According to HSE06, AgAlCo2 in P4/mmm, no. 123 (remark: doubtful: it relaxed to a cell whose proportions differ from the given one's by over 8%) has a formation energy from the elements of -0.13 eV per atom. According to WC, Cl6InNa3 in R-3, no. 148 has a formation energy from the elements of -1.63 eV per atom. At the r2SCAN+D3(BJ) level, Hf4S3SeTe4 in Cm, no. 8 shows a formation energy from the elements of -1.38 eV per atom. At the TM level, CuNi in Pmma, no. 51 shows a formation energy from the elements of 0.06 eV per atom. At the r2SCAN+rVV10 level, Sr3FeNb2O9 in P-3m1 (remark: doubtful: it includes the strain energy of another functional's geometry) shows a formation energy from the elements of -3.04 eV per atom. At the LDA level, Ga6MgSc in P4/mmm, no. 123 (remark: doubtful: it includes the strain energy of another functional's geometry) shows a formation energy from the elements of -0.30 eV per atom. At the PET-MAD-S 1.6 (machine-learned potential) level, KTaF6 in R-3m shows a formation energy from the elements of -3.47 eV per atom. At the rev-vdW-DF2 level, GaSe3 in Cmcm, no. 63 shows a formation energy from the elements of -0.09 eV per atom. According to BEEF-vdW, hexagonal O8U3 (remark: doubtful: it includes the strain energy of another functional's geometry) has a formation energy from the elements of -3.26 eV per atom. Experimentally, O8U3 (Amm2) has a formation enthalpy of -3575.9 kJ/mol (298 K). At the r²SCAN level, Se5Sn5TeZn in Pmm2, no. 25 shows a formation energy from the elements of -0.37 eV per atom. At the HSE06 level, AgIn2MnTe4 in I-42m, no. 121 (remark: doubtful: it includes the strain energy of another functional's geometry) shows a formation energy from the elements of -0.38 eV per atom. At the PBEsol level, Pb2MoWO8 in I-4 shows a formation energy from the elements of -1.92 eV per atom. According to PBEsol, Ge3PbTe4 in R-3m, no. 166 has a formation energy from the elements of -0.15 eV per atom. At the PBEsol level, MgSe2Te4Zn5 in P3m1, no. 156 shows a formation energy from the elements of -0.52 eV per atom. At the MACE-MPA-0 (machine-learned potential) level, As3Mg2PSn2 in Amm2, no. 38 shows a formation energy from the elements of -0.26 eV per atom. According to PBEsol, AlCdCu3Mg in P6_3mc, no. 186 has a formation energy from the elements of -0.19 eV per atom. According to HSE06, Al3As3Ga5Sb5 in Pm, no. 6 (remark: doubtful: it includes the strain energy of another functional's geometry) has a formation energy from the elements of -0.19 eV per atom. According to PBEsol, RuTe5 in Cmmm has a formation energy from the elements of 0.03 eV per atom. According to PBEsol, PdNiSi2 in P4mm has a formation energy from the elements of -0.53 eV per atom. At the PBEsol level, Al5Mn2Mo in I4/mmm, no. 139 shows a formation energy from the elements of -0.23 eV per atom. According to r²SCAN, Br6K2LiSc in P4/mcc, no. 124 has a formation energy from the elements of -2.03 eV per atom. According to HSE06, InTa8 in I4/mmm, no. 139 has a formation energy from the elements of -0.01 eV per atom. According to r²SCAN, Hg2STe4Zn3 in R3m, no. 160 has a formation energy from the elements of -0.41 eV per atom. According to PBEsol, AlGaSb5Sc3 in Imm2, no. 44 has a formation energy from the elements of -0.22 eV per atom. According to MACE-MPA-0 (machine-learned potential), Na2GaI3 in C2/c has a formation energy from the elements of -1.09 eV per atom. According to MACE-MPA-0 (machine-learned potential), Co5Fe4 in I4/mmm, no. 139 has a formation energy from the elements of -0.02 eV per atom. According to MS2, Al7Nb2Ni2Ta in Cm, no. 8 (remark: doubtful: it includes the strain energy of another functional's geometry) has a formation energy from the elements of -0.27 eV per atom. At the PBEsol level, As3Ga5N5Sb3 in Pm, no. 6 shows a formation energy from the elements of 0.17 eV per atom. At the PET-OMAD-S (machine-learned potential) level, CGe3Si3Sn in P3m1, no. 156 shows a formation energy from the elements of 0.20 eV per atom. According to PBEsol, BaO6PdPt2 in Cmmm, no. 65 has a formation energy from the elements of -0.99 eV per atom. At the PBEsol level, HgS3Se2Zn4 in Imm2, no. 44 shows a formation energy from the elements of -0.64 eV per atom. According to PET-MAD-S 1.6+D3(BJ) (machine-learned potential), C4H3ClN2 in P2_1/c, no. 14 has a formation energy from the elements of -0.01 eV per atom.